1. MgPoO₃ (space group Pnma): r2SCAN meta-GGA crystallographic density D_x 7.75 g/cm³, energy above the lowest-energy combination of other phases -6 meV atom⁻¹, cohesive energy 4.33 eV atom⁻¹
2. 3R-silver indium oxide: optB86b-vdW crystallographic density D_x 7.09 g/cm³, energy above the lowest-energy combination of other phases -24 meV atom⁻¹
3. CaLa₂Cu₃Si₃ (space group P6̄m2): r2SCAN meta-GGA crystallographic density D_x 5.20 g/cm³, cohesive energy 4.55 eV atom⁻¹, total density of states (TDOS) at E_F 0.422 per eV per atom
4. RbRh₂P₂ (space group I4/mmm): r2SCAN+rVV10 crystallographic density D_x 5.69 g/cm³, energy above the lowest-energy combination of other phases -99 meV atom⁻¹, cohesive energy 4.75 eV atom⁻¹, total density of states (TDOS) at E_F 0.27 per eV per atom
5. W₂Os₂Pt (space group Cmcm): DFT (PBEsol) crystallographic density D_x 21.25 g/cm³, total density of states (TDOS) at E_F 0.52 per eV per atom
6. ThRuP (space group I41md): r2SCAN meta-GGA crystallographic density D_x 10.17 g/cm³, energy above the lowest-energy combination of other phases 29 meV atom⁻¹, cohesive energy 6.35 eV atom⁻¹, total density of states (TDOS) at E_F 0.64 per eV per atom
7. RaSeS (space group C2/m): r2SCAN+rVV10 crystallographic density D_x 5.90 g/cm³, cohesive energy 4.04 eV atom⁻¹
8. PbHg₂F₆ (space group Immm): r2SCAN meta-GGA crystallographic density D_x 8.81 g/cm³, energy above the lowest-energy combination of other phases -2 meV atom⁻¹, cohesive energy 2.93 eV atom⁻¹
9. neodymium oxyselenide (space group I4/mmm): r2SCAN meta-GGA crystallographic density D_x 6.74 g/cm³, energy above the lowest-energy combination of other phases 35 meV atom⁻¹
10. CsHg (space group R3̄m): r2SCAN meta-GGA crystallographic density D_x 4.68 g/cm³, energy above the lowest-energy combination of other phases -20 meV atom⁻¹, cohesive energy 0.82 eV atom⁻¹, total density of states (TDOS) at E_F 0.61 per eV per atom; vs experimental value: CsHg (KHg type, triclinic, P-1): density 5.91 g/cm³
11. LaTi₂Rh₂ (space group P4/nmm): r2SCAN meta-GGA crystallographic density D_x 7.57 g/cm³, energy above the lowest-energy combination of other phases 64 meV atom⁻¹, cohesive energy 5.50 eV atom⁻¹, total density of states (TDOS) at E_F 0.70 per eV per atom
12. CsAg₃Te₂ (space group C2/m): r2SCAN+rVV10 crystallographic density D_x 6.70 g/cm³, cohesive energy 3.03 eV atom⁻¹
13. MgAl₂Se₂S₂ (space group R3̄m): r2SCAN+rVV10 crystallographic density D_x 3.64 g/cm³, energy above the lowest-energy combination of other phases 121 meV atom⁻¹, cohesive energy 4.14 eV atom⁻¹
14. Th₂COSe (space group P6₃mc): r2SCAN+rVV10 crystallographic density D_x 9.17 g/cm³, energy above the lowest-energy combination of other phases 37 meV atom⁻¹, cohesive energy 7.38 eV atom⁻¹
15. Sc₂Zr₃Pt₃ (space group P6₃/mcm): r2SCAN meta-GGA crystallographic density D_x 10.08 g/cm³, energy above the lowest-energy combination of other phases 67 meV atom⁻¹, cohesive energy 6.24 eV atom⁻¹, total density of states (TDOS) at E_F 0.81 per eV per atom
16. yavapaiite-type BaMo(PO₄)₂: r2SCAN meta-GGA crystallographic density D_x 4.12 g/cm³, energy above the lowest-energy combination of other phases -15 meV atom⁻¹, cohesive energy 5.69 eV atom⁻¹